First-principles data

Calculations on tetragonal Hf4Ta3Mo4Os (space group P4/mmm, tetragonal) with r²SCAN yield a modulus of rigidity of 49 GPa and a Young's modulus of 137 GPa. With the Boltzmann equation for a metal (on r2SCAN's electron-phonon coupling, with PBEsol's spin-orbit correction), we obtain for tetragonal Ta3Tc (space group P4/mmm, tetragonal) (spin-orbit: if heavy) a phonon-limited electrical resistivity at 300 K (r2SCAN, including any spin-orbit correction) of 7.93 uOhm cm, a minimum over directions of the phonon-limited resistivity ρ at 300 K (r2SCAN, with SOC correction if any) of 7.24 uOhm cm, a r2SCAN electrical resistivity anisotropy ratio (max/min, including any SOC correction) of 1.35, a r2SCAN electron mean free path at 300 K, including any spin-orbit correction of 11.4 nm, a Drude relaxation time at 300 K (r2SCAN, with any spin-orbit correction) of 14.2 fs and a ρ(300 K) for 8 nm × 8 nm wire (r2SCAN, SOC-corrected where applicable) of 17.5 uOhm cm. With r2SCAN+rVV10, we obtain for the (120) surface of orthorhombic ZnBr2 (space group Ibam, orthorhombic) a surface energy σ of 0.11 J/m2. With r2SCAN+U, we obtain for tetragonal YNi2InO7 (space group P4122, tetragonal) an average volume per atom of 10.4 Å^3/atom. Calculations on the (0001) surface of rhombohedral ScInO (space group R-3m, rhombohedral) with r²SCAN yield a surface energy σ of 0.72 J/m2. With r2SCAN+U fit to orders, Monte Carlo, we obtain for orthorhombic Ti3Ta2V4WO20 (space group Cmmm, orthorhombic) (transition: Néel) a T_N (fit to magnetic configurations) of 84 K. Calculations on rhombohedral SnGeO3 (space group R-3, rhombohedral) with r2SCAN+rVV10 yield a density of 5.44 g/cc, a decomposition energy ΔE_d (compound minus competing phases) of 22 meV/atom and an atomization energy per atom of 4.94 eV atom⁻¹. With r²SCAN, we obtain for trigonal SnICl (space group P3m1, trigonal) a net spin moment of 0.00 Bohr magnetons per atom. Calculations on InMoO4 (space group Cmmm) with r2SCAN+U yield a B_0 of 209 GPa. With r²SCAN, we obtain for cubic NaCd13 (space group Fm-3c, cubic) a lowest optical phonon frequency of 30 1/cm, an ω_max(Γ) without LO-TO splitting of 156 1/cm and a vibrational frequency of sodium moving in phase with its own copies of 32 1/cm. With r2SCAN+rVV10, we obtain for K3As6P (space group P41) a formation energy from the elements of -0.43 eV atom⁻¹. With r²SCAN, we obtain for V2Mo2H (space group P-4m2) a formation energy from the elements of -0.14 eV atom⁻¹. With r²SCAN, we obtain for cubic Mn4CoPd3 (space group Im-3m, cubic) a site magnetic moment (max.) of 3.96 Bohr magnetons, a magnetisation μ_0M of 1.89 T, a magnitude of the spin polarization at the Fermi level of 7 % and an energy of the lowest non-ferromagnetic order relative to the ferromagnetic state of 52 meV per magnetic atom. With HSE06, we obtain for (SF3)(BF4) (space group R3m) a calculated E_g of 7.83 eV. With r2SCAN+rVV10, we obtain for orthorhombic CdZn2Se3 (space group Cmc21, orthorhombic) a net spin moment of 0.00 Bohr magnetons per atom. With HSE06, we obtain for rhombohedral Li5Nb5Rh5Tl2In3 (space group R3m, rhombohedral) a calculated E_g of 1.21 eV. With r²SCAN, we obtain for rhombohedral PO2 (space group R3m, rhombohedral) a modulus of rigidity of 26 GPa and a Young's modulus of 66 GPa. With HSE06, we obtain for orthorhombic ordered Ga0.5Al0.5SiAs (space group Pmn21, orthorhombic) a smallest vertical energy difference, up to 5 eV, between the electron band and the next band near the conduction band edge in HSE06 of 0.10 eV and a HSE06 limited electron DOS mass of 0.45 mₑ. Calculations on monoclinic Cs8Zn3BeTi4O16 (space group C2, monoclinic) with a fit to the RPA's screening (on r2SCAN's bands) yield a range-separation parameter of the model dielectric function of 1.31 Å⁻¹. Calculations on triclinic GeNbCl5F3 (space group P-1, triclinic) with HSE06 yield a calculated E_g of 2.93 eV. With r²SCAN, we obtain for the (114) surface of tetragonal TiAl7 (space group P4/nmm, tetragonal) a work function Φ of 4.19 eV. With r²SCAN, we obtain for the (101) surface of monoclinic Sr3Ir2O8 (space group P21/m, monoclinic) an ionization potential of 3.24 eV. With r²SCAN, we obtain for rhombohedral ThPt15In2Sn2 (space group R-3m, rhombohedral) an average volume per atom of 16.8 Å^3/atom. With r²SCAN, we obtain for cubic LiBa4Ir3N6 (space group Im-3m, cubic) a formation energy from the elements of -0.59 eV atom⁻¹. Calculations on tetragonal ordered Rb0.5K1.5MgSb (space group P4mm, tetragonal) with r²SCAN yield a modulus of rigidity of 8 GPa and a Young's modulus of 19 GPa. Calculations on orthorhombic GaTi3Ge3TaO16 (space group Cmmm, orthorhombic) with r²SCAN yield a B_0 of 239 GPa. Calculations on cubic NbReTe (space group F-43m, cubic) with r²SCAN yield a B_0 of 184 GPa. Calculations on the (11-20) surface of trigonal SrGe8O2 (space group P-3m1, trigonal) with r²SCAN yield a surface energy σ of 1.04 J/m2. With PBEsol, we obtain for tetragonal LaSb9As (space group P4/nmm, tetragonal) an average volume per atom of 28.1 Å^3/atom. Calculations on orthorhombic LaOSe (space group Cmce, orthorhombic) with HSE06 yield a calculated minimum direct band gap of 2.28 eV. Calculations on rhombohedral NiGe(BO3)2 (space group R-3, rhombohedral) with r2SCAN+U yield a formation energy from the elements of -2.17 eV atom⁻¹. Calculations on tetragonal ordered BeSe0.5S0.5 (space group P-4m2, tetragonal) with DD-RSH-CAM with spin-orbit coupling yield a calculated bandgap difference (lowest direct − fundamental, DD-RSH-CAM) of 0.19 eV.